DFT results

Ta$_{2}$Ge (#62), Al$_\text{Ge}$ center, 1 in 8 / DFT (r2SCAN) / density of states within about 0.4 eV of the Fermi level 0.325 states/eV per atom
HfFeB$_{4}$ (#65) / DFT-PBEsol / density of states within about 0.4 eV of the Fermi level 0.346 states/eV per atom